| formula | system | method | remark | energy above the most stable configuration (3m site symmetry) [eV] | average distance from Zn to its nearest neighbors [Å] | distance from Zn to its closest neighboring atom [Å] | longest bond length around Zn [Å] | magnitude of the Zn off-centring from the lattice site [Å] | total magnetic moment per dopant [Bohr magnetons] |
|---|---|---|---|---|---|---|---|---|---|
| 1.3×10²¹ cm⁻³ Zn-doped SiC (polytype 4H, P63mc, Si-site dopant fraction 2.78%) | periodic array of neutral dopants, site beside 4 C (hexagonal), at the undoped r2SCAN lattice, a competing form, moved to the site beside 4 C (quasi-cubic), site symmetry 3m | r2SCAN | not checked against measurements | 0.05 | 2.034 | 1.987 | 2.049 | 0.05 | 0.12 |